Measurements on TiO2 (rutile, P42/mnm) find a mean surface energy of 2.2 J/m² (surface enthalpy). Calculations on the (001) surface of TiO2 (space group Pnma) (9.0 Å film) with DFT-PBEsol yield a surface energy of 0.79 J/m2. With DFT (LDA), we obtain for W2KRbO6 (space group Fm-3m) (remark: doubtful: the cell and its end members may not have kept one structure) a formation energy referenced to the Pm-3m phases of KWO3 and RbWO3 of 1.981 meV per atom. Calculations on the (0001) beta-silicon nitride surface (7.3-Å-thick slab) with HSE06@PBE yield an ionization potential of 6.68 eV. Calculations on demicheleite-(I) (bismuth sulfoiodide) with GLLB-SC (remark: doubtful) yield a direction-averaged hole mass mh (harmonic mean) of 0.958 mₑ.